crystal	space group	case	theory	remark	result
bare Mo(110) surface	-	band of the Mo-F stretch of F bonded to Mo and W (4 modes per cell) at the reacting site after the step WF6 → WF5* + F*, cell area 1.1 nm²	rev-vdW-DF2	not checked against measurements; the product may have lower forms	infrared band strength per cell for out-of-plane polarisation 6.2 km/mol
Cu(C6H4O2)2³⁻ (aq)	-	roughly seesaw, singlet, ligand bound by 4 phenolic O; ligand, in any protonation state: catecholate	B3LYP-D4/C-PCM with 12 explicit outer waters	-	average copper–phenolic O bond length 2.123 Å; hydrogen-bond number NHB (donor: solute, acceptor: outer waters) 0.00; number of hydrogen bonds donated to the solute by outer-shell water molecules 8
H/InN(0001)	-	reaction N2H4(g) + H* → N2H3* + H2(g) (exchange with a surface group; the molecule's H atom bonds to the surface group's H atom, and the rest of the molecule stays on the surface) at a surface In atom, 0.75 ML H coverage, 1.30 nm² surface cell	transition-state theory on HSE06-D3(BJ)//r2SCAN+rVV10	not checked against measurements; other bonds change too	log10 of the rate constant in s⁻¹ from the adsorbed state at 400 °C 6.8; log10 of the rate constant in s⁻¹ from the adsorbed state at 550 °C 8.0; log10 of the rate constant in s⁻¹ from the adsorbed state at 700 °C 8.8
hydroxylated α-Al2O3(0001) surface with 15.3 nm⁻² of bridging OH	-	reaction O-SiH2(NHtBu)* + H2O → O-SiH2(OH)* + tBuNH2 (co-reactant's ligand exchange; following O-H* + SiH2(NHtBu)2 → O-SiH2(NHtBu)* + tBuNH2; the grafted Si is bonded to one O of the surface), 1.37 nm² supercell	r2SCAN+rVV10	-	net change over the step in the simulation cell's out-of-plane dipole (positive outwards, initial surface to final surface, any gas-phase product removed) -0.42 e Å
SiClCH3* → SiCH3* + Cl* reaction on Mo5Si3(110)	-	-	non-spin-polarized r2SCAN+rVV10//rev-vdW-DF2	the same calculation in rev-vdW-DF2 missed its lab check; these minima needn't be the lowest	activation barrier of the forward step, referenced to the local minimum just before the saddle point 0.799 eV; transition-state energy relative to the local minimum just after it on the reaction path 1.215 eV
gas-phase protolysis Ni(CH2CHCH2)Cp + HBr → Ni(CH2CHCH2)Br + CpH	-	-	ωB97X-D3(BJ)	-	r_Ni–Br (new bond in product 1) 2.21 Å; BO_Mayer(Ni–Br) of the new bond in product 1 0.92; Hirshfeld stockholder charge on the first product's nickel atom 0.14 e; distance between the newly bonded H and C atoms in the second product 1.11 Å; H–C Mayer bond order in the second product (new bond) 0.92
cubic diindium trioxide	-	O self-interstitial neighboring Zr on the In site, charge -1, C1 symmetry, local vibrational mode: the 3rd highest of 5, mostly of atoms other than the defect's O	r2SCAN meta-GGA	its lab check passed, but had no case like this; may lie within the host's longitudinal optical band	harmonic frequency ω 659 1/cm; harmonic frequency calculated in the 80-atom host supercell with one k-point 683 1/cm; ¹⁸O-labelled mode wavenumber in the harmonic approximation (label replacing the ¹⁶O of the defect) 656 1/cm; harmonic LVM frequency (¹⁸O instead of ¹⁶O on one atom 2.46 Å away from the defect oxygen) 653 1/cm
hafnium(IV) oxide	Pca21	Ti on the Hf site, charge -2, spin 1, about C1 symmetry, nucleus: Ti with 7 O at 2.15 to 2.40 Å, part of the defect and with the most spin	PBEsol on HSE06 geometries	transition-metal guests' couplings missed their lab check; much of the isotropic part may be the PAW potential's error; the electron may be partly the host's own; the orbital term is left out, and may be large	A_iso(⁴⁷Ti) 29.7 MHz